{"compound": "GaP", "system": "H_{i}, total spin moment of 1 μB in the 0 charge state and 0 μB in the -1 charge state, with a metastable structure in the 0 charge state", "method": "r2SCAN", "remark": "one charge is never the lowest (negative U); this method missed its lab check", "(0/−) acceptor level above the valence band [eV]": 0.48, "(0/−) acceptor level below the conduction band [eV]": 1.37}
{"compound": "substitutional Hg solute at the (221)[1-10] Σ9 symmetric tilt grain boundary of fcc Al", "system": "areal density of 1 Hg per 0.48 nm² of interface, extension normal to the interface at 0 K, in-plane cell vectors frozen, 80-site bicrystal, minimum width 5.6 Å, interfaces 14 Å apart, strain relative to the Hg-free bicrystal length, tensile stress positive", "method": "PBEsol", "remark": "not fully relaxed", "tensile stress at 20.25% strain [GPa]": 5.9, "tensile stress at 21% strain [GPa]": 5.7}